Simulation summary

Calculations on FeGaAlSe4 in I-4 (gap: HSE06, wavelength: 589, thickness: 500) with r²SCAN with independent particles and HSE06's gap, where absorption reaches 1 per μm (remark: by direct transitions alone, 0.16 eV above the indirect gap) yield a photon energy at α = 1 × 10⁴ cm⁻¹ of 2.79 eV. Calculations on Y23AgAl8O48 in P1 (gap: HSE06, wavelength: 589, thickness: 500) with r²SCAN with independent particles and HSE06's gap, where absorption reaches 1 per μm (remark: by direct transitions alone, 0.03 eV above the indirect gap) yield a photon energy at α = 1 × 10⁴ cm⁻¹ of 2.17 eV. Calculations on HgC12F23 in P-1 (gap: HSE06, wavelength: 589, thickness: 500) with r²SCAN with independent particles and HSE06's gap, where absorption reaches 1 per μm (remark: by direct transitions alone, 0.04 eV above the indirect gap) yield a photon energy at α = 1 × 10⁴ cm⁻¹ of 5.43 eV. With r²SCAN with independent particles and HSE06's gap, where absorption reaches 1 per μm, we obtain for Tl2TiO5 in Pnma (gap: HSE06, wavelength: 589, thickness: 500) (remark: 0.37 eV above the gap) a photon energy at α = 1 × 10⁴ cm⁻¹ of 2.29 eV.